Simulation summary

r2SCAN+rVV10 predicts that Li1 Pu1 S4 Sb1 (#74) has a distance to the next valence band of its spin of 0.09 eV.
r2SCAN+rVV10 shifted to the HSE06 gap gives Bi1 Si1 Te3 (#148) a refractive index at 589 nm (across c) of 5.58 and a refractive index at 589 nm (along c) of 4.68.